Ti3V2Sb(PO4)6 in R3, 121Sb Mössbauer spectrum | r2SCAN | antimony isomer shift referenced to InSb: -10.14 mm/s | quadrupole coupling eQV_zz at the Sb site: 1.14 mm/s | principal EFG component V_zz at the Sb site: -2.59 ×10²¹ V/m² | EFG asymmetry (Sb): 0.00